PBEsol run on Y₂Ni₄In₃ (P3̄m1, trigonal) finished: ΔE_f = -0.35 eV atom⁻¹
SCAN run on Sr₂PdCd (P4/mmm, tetragonal) finished: ΔE_f = -0.47 eV atom⁻¹
PET-MAD-S 1.6 (machine-learned potential) run on SnGe₈Si₃ (P3m1, trigonal) finished: ΔE_f = 0.06 eV atom⁻¹
RPA@r²SCAN run on Ti₂TaIr (Ama2, orthorhombic) finished: ΔE_f = -0.53 eV atom⁻¹
mBEEF run on YCuS₂ (R3̄m, rhombohedral) (remark: doubtful: it includes the strain energy of another functional's geometry) finished: ΔE_f = -1.55 eV atom⁻¹
SCAN+rVV10 run on WGe₂ (I4/mmm, tetragonal) finished: ΔE_f = 0.02 eV atom⁻¹
r2SCAN run on V4Re (I4/m) finished: ΔE_f = -0.25 eV atom⁻¹
MACE-MPA-0 (machine-learned potential) run on Sc₆GeC (P2/m, monoclinic) finished: ΔE_f = -0.21 eV atom⁻¹
r2SCAN run on Ti₂Ir₂In (P4/mbm, tetragonal) finished: ΔE_f = -0.77 eV atom⁻¹
r2SCAN run on TaIrCo₂ (Amm2, orthorhombic) finished: ΔE_f = -0.27 eV atom⁻¹
PBEsol run on SnSeS (P2/m, monoclinic) finished: ΔE_f = -0.22 eV atom⁻¹
r2SCAN run on LuAu₂O₄ (I4₁/a, tetragonal) finished: ΔE_f = -1.46 eV atom⁻¹
SevenNet-0 (machine-learned potential) run on SrCuAs (P4/nmm, tetragonal) finished: ΔE_f = -0.72 eV atom⁻¹
PBEsol run on SmAu₂Ge₂ (I4/mmm, tetragonal) finished: ΔE_f = -0.57 eV atom⁻¹
HSE06 run on Pt₂CuAl₄ (C2/m, monoclinic) finished: ΔE_f = -0.72 eV atom⁻¹
r2SCAN run on Ni6Cu5Al (Immm) finished: ΔE_f = -0.08 eV atom⁻¹
MACE-MPA-0 (machine-learned potential) run on Ti4NbCu3 (P4/mmm) (remark: doubtful: it relaxed to a cell whose proportions differ from the given one's by over 8%) finished: ΔE_f = -0.03 eV atom⁻¹
r2SCAN run on V7Ga2O6 (C2/m) (remark: doubtful: a missing or small moment may come from starting with too little spin, or none) finished: ΔE_f = -1.72 eV atom⁻¹
MACE-MPA-0 (machine-learned potential) run on Hg₂Mg₂STe₃ (Pmmm, orthorhombic) finished: ΔE_f = -0.47 eV atom⁻¹
HSE06 run on Hf₃AlN (Cmcm, orthorhombic) finished: ΔE_f = -1.01 eV atom⁻¹
PBEsol run on AgCu (R3̄m, rhombohedral) finished: ΔE_f = 0.11 eV atom⁻¹
MACE-MPA-0 (machine-learned potential) run on TiRh₃ (P6₃/mmc, hexagonal) finished: ΔE_f = -0.61 eV atom⁻¹
vdW-DF-C09 run on Sr₇Bi₃O₂ (I4/mmm, tetragonal) finished: ΔE_f = -1.74 eV atom⁻¹
PET-OMAD-S (machine-learned potential) run on PbHg₂Se₂Te (Immm, orthorhombic) finished: ΔE_f = -0.19 eV atom⁻¹